First-principles data

## Sr2PdAg in P21/m, (010) surface, 9.2 Å film
DFT (PBEsol) results
E_vac − E_F: 2.77 eV

## InPtY₂, (110) thin film, ≈10-Å-thick layer, indices in the ordered crystal's lattice basis
rev-vdW-DF2 results
E_vac − E_F: 3.60 eV